According to r²SCAN+rVV10, silver telluride (AgTe₃) (space group Im-3m) has a plasma frequency ωp of 6.74 eV, a r.m.s. Fermi speed of 9.26 ×10⁵ m/s and an interconnect figure of merit ρλ of 11.8 ×10⁻¹⁶ Ω m².